At the vdW-DF-C09 level, triclinic ordered Cu2ZnSiTe0.5Se3.5 (#1) (close pair) (remark: doubtful: it includes the strain energy of another functional's geometry) shows a pairwise interaction energy ΔE_int (positive = repulsive) of 0.131 eV.
At the DFT (PBEsol) level, Zr substituting for U in U2Co2In (P4/mbm) (1 in 12) shows a substitution energy of -1.25 eV.
According to DFT (r2SCAN), the (100) facet of monoclinic LiSbS (#11) (8.8 Å film) has an average distance from each atom to its closest neighbor of 2.417 angstrom, a height difference between the highest and lowest nuclei in the film of 6.746 angstrom and a minimum atomic pair distance r_min of 2.367 angstrom.
According to DFT (PBEsol), a (0001)-oriented film of Co5Ru2 (about 14 Å thick ({111} on the underlying cubic axes), with Fe for the outermost Ru) has a work function φ of 4.74 eV.
According to r²SCAN+D3(BJ), a sheet of Hf2Zr2VSe10 (C2/m) (1 layer) has an average distance from each atom to its closest neighbor of 2.616 angstrom, a separation of the outermost nuclei along the surface normal of 3.320 angstrom, a lattice parameter along the a axis of 3.734 angstrom and a unit cell dimension b of 32.02 angstrom.
According to r²SCAN+rVV10, substitutional lead on the aluminum site (Pb_Al) (site 4 of 6) in rhombohedral ordered Ga0.25Al0.75As (#160) (1 in 18) (remark: doubtful) has a net magnetic moment of the simulation cell (spin only) of 0.246 Bohr magnetons and a max. atomic spin moment ms of 0.027 Bohr magnetons.
At the TM level, a neutral Mo vacancy (site 3 of 4) in Mo4C3 (R3m) (28-atom cell, Mo-rich) (remark: doubtful: it includes the strain energy of another functional's geometry) shows a formation energy E_f of 2.91 eV.
At the SevenNet-l3i5 (machine-learned potential) level, tetragonal Al3AgCo2 (#123) shows an average volume per atom of 13.3 Å³ per atom.
At the DFT (r2SCAN) level, the (100) facet of tetragonal Co4ScSb2 (#136) (10.9 Å film) shows an average distance from each atom to its closest neighbor of 2.449 angstrom, a height difference between the highest and lowest nuclei in the film of 10.91 angstrom and a minimum atomic pair distance r_min of 2.272 angstrom.
At the GAM level, a neutral Ca vacancy in Ca2BiTaO6 (R-3) (30-atom cell, from the pure elements) (remark: doubtful: it includes the strain energy of another functional's geometry) shows a formation energy E_f of 5.94 eV.
At the hybrid DFT (HSE06) level, the (010) facet of orthorhombic Ni2Si (#59) (7.5 Å film) shows a calculated band-gap energy of 0.00 eV. In the lab, bulk Ni2Si (Pnma) shows a band gap of 0 eV (metallic, no gap).
At the DFT (LDA) level, Ag substituting for Ge in ZrGeO4 (I41/a) (1 in 4) shows a net magnetic moment of the simulation cell (spin only) of 1 Bohr magnetons and a max. atomic spin moment ms of 0.273 Bohr magnetons.
At the PET-MAD-S 1.6 (machine-learned potential) level, hexagonal Zr8Sc (#191) (remark: without LO-TO splitting) shows a highest-frequency Γ mode without LO–TO splitting of 184 cm-1.
At the HSEsol level, trigonal Zn2MgSSe2 (#156) shows a calculated band-gap energy of 2.43 eV.
According to DFT (PBEsol), tetragonal PtCaBa (#129) has a Voigt–Reuss–Hill shear modulus of 13.17 GPa, a Young's modulus E in the Hill approximation of 35.43 GPa, a stiffness matrix element C11 of 55.66 GPa, a stiffness matrix element C12 of 24.25 GPa, a stiffness matrix element C13 of 32.99 GPa and a stiffness matrix element C33 of 51.75 GPa.
At the r²SCAN+rVV10 level, substitutional germanium on the boron site (Ge_B) (site 2 of 2) in beta-FeB4O7 (1 in 16) shows a net magnetic moment of the simulation cell (spin only) of 15 Bohr magnetons and a max. atomic spin moment ms of 3.367 Bohr magnetons.